Simulation summary

Within r2SCAN, a Ga atom (bonded to 4 O at 1.80 to 1.87 Å) in amorphous InGaZnO4 (defect-free, quenched sample 3) (remark: such values missed their lab check; a learned potential made the glass) is found to have a quadrupole coupling C_Q of ⁷¹Ga of 16.4 MHz and a field-gradient asymmetry η of 0.77.